DFT results

formula, system, functional, remark, result
pristine β-Si3N4(10-10), "surface N atom (bonded to 3 Si; 2.0 Å below the adsorbate-free surface's top heavy atom; one of 3 alike) beside intact adsorbed HNMe2, coverage 0.76 per nm²", PBEsol ΔSCF on r2SCAN+rVV10 geometries, "its lab check passed, but had no case like this; a bond of the surface opens", "core-level N 1s binding energy (from the vacuum level of the adsorbate-free surface, calibrated to one measured line) 403.37 eV; core-level N 1s binding-energy shift (relative to the substrate's own line) -0.29 eV"
"trimethylsilylated α-cristobalite SiO2(101) (2.4 OSiMe3/nm², 2.4 OH/nm²)", "N atom (in a molecule with no bond to the surface; bonded to 2 H and N) of intact adsorbed N2H4, coverage 0.61 per nm²", r2SCAN ΔSCF on r2SCAN+rVV10 geometries, "its lab check passed, but had no case like this; one of several forms of this termination", "core-level N 1s binding energy (from the vacuum level of the adsorbate-free surface, calibrated to one measured line) 404.66 eV"
hydroxylated monoclinic HfO2 (-111) facet with 2.3 terminal OH and 2.3 μ-OH groups per nm², "N atom (in C4H12N2Zr; bonded to 2 C and Zr) of the adsorbed product of the step O-H* + O-Zr(NMe2)3* → (O)2Zr(NMe2)2* + HNMe2 (earlier: Zr(NMe2)4 binds at O-H and loses NMe2 as HNMe2), coverage 0.76 per nm²", HSE06 ΔSCF on r2SCAN+rVV10 geometries, "its lab check passed, but had no case like this; the product may have lower forms", "core-level N 1s binding energy (from the vacuum level of the adsorbate-free surface, calibrated to one measured line) 402.64 eV"
clean AlN(10-10), "N atom (in C6H16NSi; bonded to 2 C and Si, and to Al of the surface) of reacted SiH3(NiPr2) (split into C6H16NSi (on Al and N) and H (on Al)), coverage 1.08 per nm²", r2SCAN ΔSCF on r2SCAN+rVV10 geometries, "its lab check passed, but had no case like this; other products may be lower", "core-level N 1s binding energy (from the vacuum level of the adsorbate-free surface, calibrated to one measured line) 404.60 eV; core-level N 1s binding-energy shift (relative to the substrate's own line) 3.49 eV; initial-state part of the N 1s shift (relative to the substrate's own line) 3.17 eV; final-state (screening) part of the N 1s shift (relative to the substrate's own line) 0.32 eV"